First-principles data

pyroxene CaZnGe2O6, zinc-site vanadium by r2SCAN with HSE06 band edges (remark: further charges may be stable) => ε(+3/+2) − Ev 0.72 eV, Ec − ε(+3/+2) 3.78 eV, ε(+2/+1) − Ev 1.91 eV, Ec − ε(+2/+1) 2.59 eV, ε(+1/0) − Ev 3.82 eV, donor ionization energy (+1/0) 0.68 eV
gray elemental selenium, V_{Se} center by r2SCAN+rVV10 with HSE06 band edges (remark: From another starting structure this defect rearranged the whole cell, so a lower form exists, its energies are upper limits, and its levels may be wrong) => ε(+1/0) − Ev 0.21 eV, donor ionization energy (+1/0) 1.36 eV, acceptor ionization energy (0/-1) 0.51 eV, Ec − ε(0/-1) 1.06 eV, ε(-1/-2) − Ev 1.04 eV, Ec − ε(-1/-2) 0.53 eV
MgGa2SnAs4 [I-42m], Zn on Ga's site by r2SCAN+rVV10 with HSE06 band edges => acceptor ionization energy (0/-1) 0.03 eV, Ec − ε(0/-1) 1.14 eV
skippenite (Bi2TeSe2) [R-3m], Te vacancy by r2SCAN+rVV10 with HSE06 band edges => ε(+2/0) − Ev 0.76 eV, Ec − ε(+2/0) 0.43 eV
Cd4BeS5 [I-4], Cl on S's site, site 2c at 0 0.5 0.25 by r2SCAN with HSE06 band edges => ε(+1/0) − Ev 2.56 eV, donor ionization energy (+1/0) 0.03 eV
CaZrV2O8 [I-4m2], v_{O} center, 8i position, fractional coordinates 0.32, 0, 0.06 by DD-RSH-CAM (remark: further charges may be stable) => ε(+2/+1) − Ev 2.91 eV, Ec − ε(+2/+1) 2.44 eV, ε(+1/0) − Ev 4.83 eV, donor ionization energy (+1/0) 0.52 eV
α-Al2O3 [R-3c], C on Al's site next to F on O's site by r²SCAN (remark: C_Al–F_O(-3) has rearranged away from the named sites; C_Al–F_O can rearrange into a lower defect) => ε(0/-3) − Ev 4.58 eV
NaPr(SeO4)2 [P-1], Na_{Pr} center by HSE (remark: further charges may be stable; 4f levels left out) => ε(-1/-2) − Ev 1.50 eV, Ec − ε(-1/-2) 4.28 eV